compound & symmetry & system & theory & remark & result \\
\hline
ligand-exchange reaction Ir(acac)(CO)2 + SiH2I2 → IrI(CO)2 + SiH2IOC(CH3)(CHC(CH3)(O)) in the gas phase & - & acac: acetylacetonate & ωB97M-V//ωB97X-D3(BJ) & not checked against measurements & enthalpy change of the reaction at 298 K 64.3 kJ/mol; ΔG of reaction at 100 °C and 1 bar 52.6 kJ/mol; ΔG of reaction at 200 °C and 1 bar 49.6 kJ/mol; ΔG of reaction at 300 °C and 1 bar 46.6 kJ/mol; ΔG of reaction at 400 °C and 1 bar 43.7 kJ/mol \\
Be-doped rock-salt MgO (1 Be replacing Mg in 16 formula units) & - & (001) film clamped to the lattice of TiN, space group Cm, pseudocubic axes a ≤ b, single domain at 0 K and fixed strain & DFT (LDA) & not checked against measurements; r2SCAN+rVV10 missed a lab check of how strain shifts anatase's soft mode; r2SCAN+rVV10 misses the rise in permittivity seen in real (Be,Mg)O films & through-thickness polarization induced by a 1 MV/cm field (polarity with the stronger response) 0.76 μC cm⁻²; out-of-plane Wst at 1 MV/cm (softer field polarity) 0.38 J/cm³ \\
AlF3 in amorphous form & - & ligand transfer F* + SiCl4 → Cl* + SiFCl3, which hands Cl to a top Al atom (originally bonded to 5 F), 1.39 nm² cell & transition-state theory on RPBE//r2SCAN+rVV10 & r2SCAN+rVV10 missed its lab check on barriers; a higher saddle may lie on the way; one site of one small amorphous model; the barrier may be largely the molecule's release from another site & log10 r (r in s⁻¹ per free site) from the gas phase at 1 Torr, 150 °C -13.9; log10 r (r in s⁻¹ per free site) from the gas phase at 1 Torr, 250 °C -11.1; log10 r (r in s⁻¹ per free site) from the gas phase at 1 Torr, 350 °C -9.2 \\
fluorinated wurtzite ZnO(10-10), with 11.9 F per nm² & - & Cl atom (bonded to 3 Zn of the surface) of reacted MoO2Cl2 (split into ClMoO2 (on F, O and Zn) and Cl (on Zn)), coverage 0.75 per nm² & r2SCAN on r2SCAN+rVV10 geometries & the surface is metastable, as it has a lower form; other products may be lower & initial-state Bader charge of Cl (no core hole) -0.59 e; QTAIM charge of Cl in the presence of the core hole, including the hole's charge 0.04 e; ΔN_Bader of the adsorbate (core-hole state minus ground state, overestimates charge transfer) 0.33 \\
polar orthorhombic (Pca21) Hf0.5Zr0.5O2 with Sb on 6.25% of the cation sites and compensating vacancies on 1.56% of the O sites & - & stress-free, one quasi-random Hf15Zr15Sb2O63 cell, uniform polarization reversal through the tetragonal structure & r2SCAN+rVV10 & not checked against measurements; the tetragonal structure is distorted & ferroelectric switching energy barrier 55.8 meV per formula unit; energy difference between the reversed and initial states at fixed dopant positions 36.5 meV per formula unit; spontaneous polarization Ps (half the switched charge along c) 45.9 μC cm⁻² \\
C16 Zr2Ni & I4/mcm & r2SCAN structure & LAK + Boltzmann transport with a constant mean free path & not checked against measurements & transverse Lorentz-force magnetoresistance Δρ/ρ (mean over three axes, B × MFP = 100 T nm) 3.1 %; transverse Lorentz-force magnetoresistance Δρ/ρ (mean over three axes, B × MFP = 1000 T nm) 72 %; three-axis-averaged longitudinal orbital magnetoresistance at Bλ = 100 T·nm 1.7 %; three-axis-averaged longitudinal orbital magnetoresistance at Bλ = 1000 T·nm 31 % \\
Ru & P6_3/mmc & freestanding 0.7 nm (10-10) film, 6 atomic layers, both faces Ru-terminated and cut 0.78 Å above the next layer, with 8.7 N atoms/nm² adsorbed in an ordered layer on the top face, 300 K, current along [0001] & RPBE on rescaled r2SCAN geometries & not checked against measurements; functionals differ widely on its moments & ballistic conductance per unit width for a Fermi level shift of -0.2 eV 5.03 G₀/nm; ballistic conductance per unit width for a Fermi level shift of -0.1 eV 6.21 G₀/nm; ballistic conductance per unit width for a Fermi level shift of +0.1 eV 6.89 G₀/nm; ballistic conductance per unit width for a Fermi level shift of +0.2 eV 7.38 G₀/nm \\
ZnF2(110) with one added ZnF2 unit & - & reaction Zn* + F* + Sn(acac)2(g) → Zn(acac)* + SnF(acac)(g) at the added Zn atom (originally bonded to 5 F), 1.65 nm² cell & HSE06-D3(BJ)//r2SCAN+rVV10 & not checked against measurements & energy of reaction for ligand uptake -1.19 eV \\
InGaZnO4 & P2/m & (N_O + N_O) complex, Ga and Zn ordered in rows, charge -1, C1 symmetry, local vibrational mode: the 2nd highest of 2 & DFT (r2SCAN) & may lie within the host's longitudinal optical band & proportion of the vibrational mode's kinetic energy carried by the defect N with the smaller separation from its closest Ga 0.25; normalised kinetic energy distribution (KED) weight of the O atom contributing more to the mode out of 2 nearby 0.24; fractional contribution to the mode's kinetic energy from the defect nitrogen atom whose nearest gallium neighbour is further away 0.09; normalised kinetic energy distribution (KED) weight of the O atom contributing less to the mode out of 2 nearby 0.07 \\
O-covered tetragonal WSi2(112) surface with Si termination (atomic O adlayer) & - & 1.24 nm² cell & rev-vdW-DF2 & lies above a mixture of thinner and denser layers in rev-vdW-DF2 & eΦ at an adsorbate coverage of 2.4 per nm² 4.71 eV; average QTAIM (Bader) charge per adsorbate at 2.4 nm⁻² -1.60 e; eΦ at an adsorbate coverage of 4.8 per nm² 5.00 eV; average QTAIM (Bader) charge per adsorbate at 4.8 nm⁻² -1.62 e \\
Cu & Fm-3m & O_i–O_i defect pair, 108-site supercell, 3.73 Å apart, sharing 1 host neighbour, each O beside 6 Cu & DFT (r2SCAN) & not checked against measurements & binding energy (positive for attraction) -0.089 eV \\
2H-MoS2 & P63/mmc & Sr on Mo's site & r2SCAN+rVV10 with HSE06 band edges & a lower state may be missing; such peaks were too low in GaN & luminescence peak if a centre of charge -2 captures a hole radiatively 0.88 eV \\